Cl on the Al site at the Σ11 (113)[1-10] symmetric tilt grain boundary in L1_2 Al3Sc, solute coverage of one atom per 1.11 nm² / RPBE (remark: not checked against measurements) / solute binding energy at the most stable site relative to a substitutional site in bulk Al3Sc, negative if bound -1.28 eV